Simulation summary

Cs2Co2Mo3O12 (No. 19) | r2SCAN+U shifted to the HSE06 gap | lowest photon energy with direct absorption coefficient α_dir ≥ 1 μm⁻¹ 4.01 eV | calculated absorption onset relative to the band gap 0.03 eV | lowest photon energy with direct absorption coefficient α_dir ≥ 10 μm⁻¹ 4.50 eV | direct optical absorption coefficient α at λ = 589 nm 0.00 per μm | ideal solar cell efficiency for a 0.5 μm thick absorber with direct absorption only 0.0 %
ScIn2AlO6 (No. 146) | r2SCAN shifted to the HSE06 gap | lowest photon energy with direct absorption coefficient α_dir ≥ 1 μm⁻¹ 4.42 eV | calculated absorption onset relative to the band gap 0.20 eV | lowest photon energy with direct absorption coefficient α_dir ≥ 10 μm⁻¹ 5.13 eV | direct optical absorption coefficient α at λ = 589 nm 0.00 per μm | ideal solar cell efficiency for a 0.5 μm thick absorber with direct absorption only 0.0 %
CaMgBr4 (No. 12) | r2SCAN+rVV10 shifted to the HSE06 gap | lowest photon energy with direct absorption coefficient α_dir ≥ 1 μm⁻¹ 5.45 eV | calculated absorption onset relative to the band gap 0.15 eV | lowest photon energy with direct absorption coefficient α_dir ≥ 10 μm⁻¹ 6.20 eV | direct optical absorption coefficient α at λ = 589 nm 0.00 per μm | ideal solar cell efficiency for a 0.5 μm thick absorber with direct absorption only 0.0 %
K4AuBrCl2 (No. 10) | r2SCAN+rVV10 shifted to the HSE06 gap | lowest photon energy with direct absorption coefficient α_dir ≥ 1 μm⁻¹ 3.73 eV | calculated absorption onset relative to the band gap 0.00 eV | lowest photon energy with direct absorption coefficient α_dir ≥ 10 μm⁻¹ 3.90 eV | direct optical absorption coefficient α at λ = 589 nm 0.00 per μm | ideal solar cell efficiency for a 0.5 μm thick absorber with direct absorption only 0.4 %
Li4VBr6F (No. 8) | r2SCAN+U+rVV10 shifted to the HSE06 gap | lowest photon energy with direct absorption coefficient α_dir ≥ 1 μm⁻¹ 2.87 eV | calculated absorption onset relative to the band gap 0.04 eV | lowest photon energy with direct absorption coefficient α_dir ≥ 10 μm⁻¹ 4.62 eV | direct optical absorption coefficient α at λ = 589 nm 0.00 per μm | ideal solar cell efficiency for a 0.5 μm thick absorber with direct absorption only 4.5 %
scheelite lanthanum niobate | r2SCAN shifted to the HSE06 gap | lowest photon energy with direct absorption coefficient α_dir ≥ 1 μm⁻¹ 5.86 eV | calculated absorption onset relative to the band gap 0.08 eV | lowest photon energy with direct absorption coefficient α_dir ≥ 10 μm⁻¹ 5.96 eV | direct optical absorption coefficient α at λ = 589 nm 0.00 per μm | ideal solar cell efficiency for a 0.5 μm thick absorber with direct absorption only 0.0 %
SrB2S4 (No. 66) | r2SCAN shifted to the HSE06 gap | lowest photon energy with direct absorption coefficient α_dir ≥ 1 μm⁻¹ 4.62 eV | calculated absorption onset relative to the band gap 1.16 eV | lowest photon energy with direct absorption coefficient α_dir ≥ 10 μm⁻¹ 4.92 eV | direct optical absorption coefficient α at λ = 589 nm 0.00 per μm | ideal solar cell efficiency for a 0.5 μm thick absorber with direct absorption only 0.0 %
Ag2ZnPdF6 (No. 14) | r2SCAN shifted to the HSE06 gap | lowest photon energy with direct absorption coefficient α_dir ≥ 1 μm⁻¹ 3.32 eV | calculated absorption onset relative to the band gap 0.05 eV | lowest photon energy with direct absorption coefficient α_dir ≥ 10 μm⁻¹ 3.40 eV | direct optical absorption coefficient α at λ = 589 nm 0.00 per μm | ideal solar cell efficiency for a 0.5 μm thick absorber with direct absorption only 2.1 %
CoCrCl6 (C2) | r2SCAN+U+rVV10 shifted to the HSE06 gap | lowest photon energy with direct absorption coefficient α_dir ≥ 1 μm⁻¹ 3.41 eV | calculated absorption onset relative to the band gap 0.18 eV | lowest photon energy with direct absorption coefficient α_dir ≥ 10 μm⁻¹ 3.62 eV | direct optical absorption coefficient α at λ = 589 nm 0.00 per μm | ideal solar cell efficiency for a 0.5 μm thick absorber with direct absorption only 1.6 %
RbNaSO4 (P31c) | r2SCAN shifted to the HSE06 gap | lowest photon energy with direct absorption coefficient α_dir ≥ 1 μm⁻¹ 7.92 eV | calculated absorption onset relative to the band gap 1.41 eV | lowest photon energy with direct absorption coefficient α_dir ≥ 10 μm⁻¹ 9.07 eV | direct optical absorption coefficient α at λ = 589 nm 0.00 per μm | ideal solar cell efficiency for a 0.5 μm thick absorber with direct absorption only 0.0 %
Ce3MnGaS7 (No. 173) | r2SCAN shifted to the HSE06 gap | lowest photon energy with direct absorption coefficient α_dir ≥ 1 μm⁻¹ 3.05 eV | calculated absorption onset relative to the band gap 0.07 eV | lowest photon energy with direct absorption coefficient α_dir ≥ 10 μm⁻¹ 3.88 eV | direct optical absorption coefficient α at λ = 589 nm 0.00 per μm | ideal solar cell efficiency for a 0.5 μm thick absorber with direct absorption only 3.2 %
alpha-lithium uranyl phosphate | r2SCAN shifted to the HSE06 gap | lowest photon energy with direct absorption coefficient α_dir ≥ 1 μm⁻¹ 4.48 eV | calculated absorption onset relative to the band gap 0.15 eV | lowest photon energy with direct absorption coefficient α_dir ≥ 10 μm⁻¹ 4.70 eV | direct optical absorption coefficient α at λ = 589 nm 0.00 per μm | ideal solar cell efficiency for a 0.5 μm thick absorber with direct absorption only 0.0 %
ZnMn3O7 (No. 148) | r2SCAN+U shifted to the HSE06 gap | lowest photon energy with direct absorption coefficient α_dir ≥ 1 μm⁻¹ 3.52 eV | calculated absorption onset relative to the band gap 0.15 eV | lowest photon energy with direct absorption coefficient α_dir ≥ 10 μm⁻¹ 3.80 eV | direct optical absorption coefficient α at λ = 589 nm 0.00 per μm | ideal solar cell efficiency for a 0.5 μm thick absorber with direct absorption only 1.2 %
Na3LiTi2O6 (C2/m) | r2SCAN shifted to the HSE06 gap | lowest photon energy with direct absorption coefficient α_dir ≥ 1 μm⁻¹ 5.05 eV | calculated absorption onset relative to the band gap 0.21 eV | lowest photon energy with direct absorption coefficient α_dir ≥ 10 μm⁻¹ 5.12 eV | direct optical absorption coefficient α at λ = 589 nm 0.00 per μm | ideal solar cell efficiency for a 0.5 μm thick absorber with direct absorption only 0.0 %
Ba2U2O7 (No. 74) | r2SCAN+U shifted to the HSE06 gap | lowest photon energy with direct absorption coefficient α_dir ≥ 1 μm⁻¹ 4.91 eV | calculated absorption onset relative to the band gap 1.40 eV | lowest photon energy with direct absorption coefficient α_dir ≥ 10 μm⁻¹ 5.45 eV | direct optical absorption coefficient α at λ = 589 nm 0.00 per μm | ideal solar cell efficiency for a 0.5 μm thick absorber with direct absorption only 0.1 %
Rb2H7P3O9 (P-1) | r2SCAN shifted to the HSE06 gap | lowest photon energy with direct absorption coefficient α_dir ≥ 1 μm⁻¹ 8.21 eV | calculated absorption onset relative to the band gap 0.09 eV | lowest photon energy with direct absorption coefficient α_dir ≥ 10 μm⁻¹ 8.52 eV | direct optical absorption coefficient α at λ = 589 nm 0.00 per μm | ideal solar cell efficiency for a 0.5 μm thick absorber with direct absorption only 0.0 %
Sr2Sn3O8 (No. 12) | r2SCAN shifted to the HSE06 gap | lowest photon energy with direct absorption coefficient α_dir ≥ 1 μm⁻¹ 4.56 eV | calculated absorption onset relative to the band gap 0.45 eV | lowest photon energy with direct absorption coefficient α_dir ≥ 10 μm⁻¹ 5.31 eV | direct optical absorption coefficient α at λ = 589 nm 0.00 per μm | ideal solar cell efficiency for a 0.5 μm thick absorber with direct absorption only 0.0 %
CsCeMo2O8 (P-3m1) | r2SCAN+U shifted to the HSE06 gap | lowest photon energy with direct absorption coefficient α_dir ≥ 1 μm⁻¹ 6.25 eV | calculated absorption onset relative to the band gap 3.27 eV | lowest photon energy with direct absorption coefficient α_dir ≥ 10 μm⁻¹ 6.38 eV | direct optical absorption coefficient α at λ = 589 nm 0.00 per μm | ideal solar cell efficiency for a 0.5 μm thick absorber with direct absorption only 0.5 %
hilgardite-1A (Ca2B5O9Cl·H2O) (No. 1) | r2SCAN shifted to the HSE06 gap | lowest photon energy with direct absorption coefficient α_dir ≥ 1 μm⁻¹ 7.66 eV | calculated absorption onset relative to the band gap 0.74 eV | lowest photon energy with direct absorption coefficient α_dir ≥ 10 μm⁻¹ 8.31 eV | direct optical absorption coefficient α at λ = 589 nm 0.00 per μm | ideal solar cell efficiency for a 0.5 μm thick absorber with direct absorption only 0.0 %
Ca8Zn4Ge5Si3O28 (P1) | r2SCAN shifted to the HSE06 gap | lowest photon energy with direct absorption coefficient α_dir ≥ 1 μm⁻¹ 5.58 eV | calculated absorption onset relative to the band gap 0.26 eV | lowest photon energy with direct absorption coefficient α_dir ≥ 10 μm⁻¹ 6.37 eV | direct optical absorption coefficient α at λ = 589 nm 0.00 per μm | ideal solar cell efficiency for a 0.5 μm thick absorber with direct absorption only 0.0 %
NaOH·4H2O (No. 5) | r2SCAN+rVV10 shifted to the HSE06 gap | lowest photon energy with direct absorption coefficient α_dir ≥ 1 μm⁻¹ 6.74 eV | calculated absorption onset relative to the band gap 0.27 eV | lowest photon energy with direct absorption coefficient α_dir ≥ 10 μm⁻¹ 7.68 eV | direct optical absorption coefficient α at λ = 589 nm 0.00 per μm | ideal solar cell efficiency for a 0.5 μm thick absorber with direct absorption only 0.0 %
K6OBr2Cl2 (No. 12) | r2SCAN+rVV10 shifted to the HSE06 gap | lowest photon energy with direct absorption coefficient α_dir ≥ 1 μm⁻¹ 2.92 eV | calculated absorption onset relative to the band gap 0.12 eV | lowest photon energy with direct absorption coefficient α_dir ≥ 10 μm⁻¹ 5.70 eV | direct optical absorption coefficient α at λ = 589 nm 0.00 per μm | ideal solar cell efficiency for a 0.5 μm thick absorber with direct absorption only 5.0 %
C13H17N3OS (No. 2) | r2SCAN+rVV10 shifted to the HSE06 gap | lowest photon energy with direct absorption coefficient α_dir ≥ 1 μm⁻¹ 4.38 eV | calculated absorption onset relative to the band gap 0.18 eV | lowest photon energy with direct absorption coefficient α_dir ≥ 10 μm⁻¹ 4.42 eV | direct optical absorption coefficient α at λ = 589 nm 0.00 per μm | ideal solar cell efficiency for a 0.5 μm thick absorber with direct absorption only 0.0 %
C19H17BrO2 (No. 4) | r2SCAN+rVV10 shifted to the HSE06 gap | lowest photon energy with direct absorption coefficient α_dir ≥ 1 μm⁻¹ 4.18 eV | calculated absorption onset relative to the band gap 0.04 eV | lowest photon energy with direct absorption coefficient α_dir ≥ 10 μm⁻¹ 4.19 eV | direct optical absorption coefficient α at λ = 589 nm 0.00 per μm | ideal solar cell efficiency for a 0.5 μm thick absorber with direct absorption only 0.0 %